Calculations on In$_{4}$Al$_{2}$N$_{3}$P$_{3}$ (C222) with DFT-PBEsol yield a G$_{VRH}$ of 41.71 GPa, an aggregate Young's modulus Y (VRH) of 110.0 GPa, an isotropic Poisson ratio (VRH) of 0.319, a calculated Vickers hardness (empirical relation) of 6.298 GPa, an isotropic aggregate V$_{P}$ of 5.623 km s⁻¹ and a transverse wave speed c$_{T}$ in a polycrystalline solid of 2.900 km s⁻¹. Calculations on strontium indium sulfide (I422) with PET-MAD-S 1.6+D3(BJ) (machine-learned potential) yield a G$_{VRH}$ of 20.75 GPa, an aggregate Young's modulus Y (VRH) of 52.49 GPa, an elastic stiffness constant C$_{11}$ of 58.79 GPa, an elastic stiffness constant C$_{12}$ of 21.09 GPa, an elastic stiffness constant C$_{13}$ of 18.44 GPa and an elastic stiffness constant C$_{33}$ of 112.5 GPa. Calculations on Hf2CuGa (Amm2) with PET-OMat-S (machine-learned potential) yield a G$_{VRH}$ of 58.65 GPa, an aggregate Young's modulus Y (VRH) of 150.9 GPa, an isotropic Poisson ratio (VRH) of 0.287, an isotropic aggregate V$_{P}$ of 4.153 km s⁻¹, a transverse wave speed c$_{T}$ in a polycrystalline solid of 2.271 km s⁻¹ and a Debye temperature from elastic constants of 288.3 K. With DFT-PBEsol, we obtain for PbSi$_{4}$C$_{5}$ (P3m1) a G$_{VRH}$ of 137.1 GPa, an aggregate Young's modulus Y (VRH) of 330.5 GPa, an elastic stiffness constant C$_{11}$ of 395.4 GPa, an elastic stiffness constant C$_{12}$ of 95.51 GPa, an elastic stiffness constant C$_{13}$ of 58.24 GPa and an elastic stiffness constant C$_{33}$ of 469.8 GPa.